{"formula": "cubic ZrSc6S8", "sg": "Fm-3m", "xc": "DFT (r2SCAN)", "formation energy [eV atom⁻¹]": -2.12}
{"formula": "orthorhombic TlCsSO4", "sg": "Cmcm", "xc": "DFT (r2SCAN)", "formation energy [eV atom⁻¹]": -1.68}
{"formula": "K3PmSb2Te6", "sg": "C2/m", "xc": "r2SCAN+rVV10", "formation energy [eV atom⁻¹]": -0.96}
{"formula": "tetragonal SnGa2Y5", "sg": "I4/mcm", "xc": "DFT (r2SCAN)", "formation energy [eV atom⁻¹]": -0.70}
{"formula": "Pt2RhSn", "sg": "P4/mmm", "xc": "DFT (r2SCAN)", "formation energy [eV atom⁻¹]": -0.38}
{"formula": "Mg3Au2Pb", "sg": "P4/mmm", "xc": "DFT (r2SCAN)", "formation energy [eV atom⁻¹]": -0.43}
{"formula": "orthorhombic Sn2CrF11", "sg": "Iba2", "xc": "r2SCAN+U", "formation energy [eV atom⁻¹]": -2.67}
{"formula": "monoclinic PuSrK2O4", "sg": "P2/m", "xc": "r2SCAN+U", "formation energy [eV atom⁻¹]": -2.71}